Calculations on the (100) surface of PtZn3 (Pmmn) (4.4 Å film) with hybrid DFT (HSE06) yield a calculated band gap E_g of 0.00 eV. Calculations on the (010) surface of CaMg2S3 (Immm) (8.1 Å film) with hybrid DFT (HSE06) yield an E_vac − E_VBM of 5.83 eV. With SevenNet-l3i5 (machine-learned potential), we obtain for the (11-20) surface of BaRhBiO6 (P312) (5.4 Å film) a γ_surf of 0.67 J/m2. With DFT (r2SCAN), we obtain for Ge substituting for Al in CdAl2Te4 (P-42m) (1 in 8) (remark: doubtful: the moment doesn't fit the electron count, so bands are partly filled on this k-mesh) a net spin magnetic moment per cell of 0.500 μB and a maximum site-projected spin moment of 0.057 μB. Calculations on monoclinic Mn-Fe-Ni compound MnFe2Ni3 (C2/m) with MEAM (force field) (remark: without LO-TO splitting) yield a highest-frequency Γ mode without LO–TO splitting of 263 cm⁻¹. Calculations on neutral antisite palladium on the platinum sublattice (site 3 of 5) in tetragonal W-Pt-Pd compound WPt14Pd (P4/mmm) (supercell of 32 atoms) with hybrid DFT (HSE06) yield a density of states within about 0.4 eV of the Fermi energy of 0.892 states/eV per atom. With DFT (PBEsol), we obtain for the monoclinic Rh-In compound Rh7In3(100) surface (C2/m) (13.7 Å slab) a vacuum work function of 4.70 eV. Calculations on hexagonal niobium gold aluminum carbide Nb4AuAlC2 (P-6m2) with WC (remark: doubtful: it includes the strain energy of another functional's geometry) yield an E_form of -0.55 eV per atom.